GGA-PBEsol gives a sheet of SnPbSSe an energy of mixing from Sn2SSe and Pb2SSe as such sheets of -0.503 meV/atom.
DFT-LDA predicts that a sheet of Sn3PbS2Se2 (remark: doubtful) has an energy of mixing from Sn2SSe and Pb2SSe as such sheets of 7.819 meV/atom.